At the r²SCAN level, rhombohedral La2Sc2Sb3Te (R-3m) shows a volume of 29.9 Å³/atom.

According to r²SCAN+U, the (210) surface of Ca2WO5 (Pna21) has a surface energy of 0.83 J/m2.

According to r²SCAN, Sc3AsSe3 (Pm-3m) (temperature: 300) (remark: without scattering by electrons) has a lattice thermal conductivity in its best direction at 300 K by the Boltzmann equation in r2SCAN of 8.92 W/(m K), a mean lattice thermal conductivity with one isotope of each element at 300 K by the Boltzmann equation in r2SCAN of 9.21 W/(m K), a lattice thermal conductivity along a at 300 K by the Boltzmann equation in r2SCAN of 8.92 W/(m K), a lattice thermal conductivity along b at 300 K by the Boltzmann equation in r2SCAN of 8.92 W/(m K) and a lattice thermal conductivity along c at 300 K by the Boltzmann equation in r2SCAN of 8.92 W/(m K).

At the r²SCAN level, trigonal Li2In3Sn3 (P-3m1) shows a formation energy of -0.21 eV/atom.

According to an optimally tuned hybrid (PBE-based), orthorhombic bismuth oxysulfide (Bi2O2S) (Pnnm) has a tuned share of exact exchange at short range of 20.5 % and a spread of the Wannier function that it's tuned on of 3.07 Å².

At the r²SCAN+U level, tetragonal KNaFeGeO4 (I-4) shows a shear modulus of 38 GPa and a Young's modulus of 96 GPa.

At the strained cells' stresses (r²SCAN+rVV10) level, tetragonal Ag2ZnSiTe4 (I-4) (temperature: 300, bands: hse06, carriers: electrons, doping: 19) shows a longitudinal modulus, as AMSET was given it of 73 GPa.

At the HSEsol level, triclinic Tl2Hg4AlBr3Cl6 (P1) (remark: without LO-TO splitting) shows a highest zone-center phonon frequency of 507 cm-1.